* Co$_2$ThPaO$_8$ (I$\bar{4}$m2): HSE calculated minimum vertical gap between the valence and conduction bands 2.27 eV, calculated E$_g$ (with SOC) 2.06 eV
* Ti3Ni3GeSi2 (P-62m): r²SCAN formation energy per atom -0.77 eV/atom
* LaIr2GeSi (I4mm): r²SCAN formation energy per atom -1.00 eV/atom
* C20H10O18Sm2 (P-1): r2SCAN+rVV10 single-crystal elastic constant C45 -10.5 GPa, single-crystal elastic constant C46 21.2 GPa, single-crystal elastic constant C56 -7.1 GPa